Computed values

DFT-LDA gives the Ni-Ag-In compound Ni$_2$AgIn$_4$ [R$\bar{3}$m] an E$_{form}$ of -0.02 eV atom⁻¹.
DFT-LDA gives Sr$_8$CuN$_4$ (strontium copper nitride) [R$\bar{3}$m] (remark: doubtful: it includes the strain energy of another functional's geometry) an E$_{form}$ of -0.81 eV atom⁻¹.
DFT (PBEsol) gives Ir$_3$GaB (iridium gallium boride) [R$\bar{3}$m] an E$_{form}$ of -0.21 eV atom⁻¹.
vdW-DF2 predicts that RuCo2Ni2 [C2/m] has an E$_{form}$ of 0.09 eV atom⁻¹.
PBEsol+D3 gives AuGaClBr3 [P1] (remark: doubtful: it includes the strain energy of another functional's geometry) an E$_{form}$ of -0.72 eV atom⁻¹.
mBEEF gives NiWAs2 [P63/mmc] an E$_{form}$ of -0.17 eV atom⁻¹.
r2SCAN meta-GGA predicts that MgCdSn$_2$O$_4$ (magnesium cadmium tin oxide) [Cmmm] has an E$_{form}$ of -1.31 eV atom⁻¹.
DFT (PBEsol) predicts that HfV$_3$CN$_2$ [Imm2] has an E$_{form}$ of -1.00 eV atom⁻¹.
optPBE-vdW gives MgSc$_2$GeO$_6$ [P$\bar{6}$m2] an E$_{form}$ of -2.92 eV atom⁻¹.
MACE-MPA-0 (machine-learned potential) gives the Ti-Ta-Ni compound Ti$_2$TaNi [P4/mmm] (remark: doubtful: it relaxed to a cell whose proportions differ from the given one's by over 8%) an E$_{form}$ of -0.18 eV atom⁻¹.
DFT (PBEsol) predicts that In4AlP3SbAs [Cc] (P1 order with 100% unlike pairs) has an E$_{form}$ of -0.20 eV atom⁻¹.
DFT (PBEsol) gives Mn$_2$NiGe (manganese nickel germanide) [P4/mmm] an E$_{form}$ of -0.15 eV atom⁻¹.
r2SCAN meta-GGA gives PbCd$_4$S$_3$Se$_2$ [Imm2] an E$_{form}$ of -0.71 eV atom⁻¹.
DFT (PBEsol) gives GaAl3SbAs3 [P3m1] an E$_{form}$ of -0.28 eV atom⁻¹.
PET-OMat-S (machine-learned potential) predicts that PtWS$_4$ (platinum tungsten sulfide) [R$\bar{3}$m] (remark: doubtful: it includes the strain energy of another functional's geometry) has an E$_{form}$ of -0.39 eV atom⁻¹.
HSE06 hybrid DFT predicts that Pb$_3$Zn$_3$S$_2$Se$_4$ [P3m1] has an E$_{form}$ of -0.60 eV atom⁻¹.